Computed values

* monoclinic Be<sub>4</sub>CdTe<sub>5</sub> (P2<sub>1</sub>), (20-1) facet: r2SCAN+rVV10 surface formation energy 0.46 J m-2
* monoclinic AuYTe<sub>2</sub> (Cm), (10-1) facet: r2SCAN+rVV10 surface formation energy 0.54 J m-2
* orthorhombic AlWSi (Fdd2), (113) facet: r²SCAN surface formation energy 2.18 J m-2
* cubic PdBa<sub>2</sub>GeO<sub>6</sub> (Fm-3m), (110) facet: r2SCAN+rVV10 surface formation energy 1.21 J m-2
* orthorhombic CoW<sub>2</sub>TaB<sub>3</sub> (Cmcm), (113) facet: r²SCAN surface formation energy 3.34 J m-2
* SrB2C2 (P4/mbm), (101) surface: r²SCAN surface formation energy 1.33 J m-2
* orthorhombic Sn<sub>2</sub>InTe<sub>2</sub>I (Cmcm), (110) facet: r2SCAN+rVV10 surface formation energy 0.32 J m-2
* Al3NbN4 (P63/mmc), (10-12) surface: r²SCAN surface formation energy 2.48 J m-2